Y$_3$InO$_5$S (R3m) | HSE06 | formation energy: -2.98 eV per atom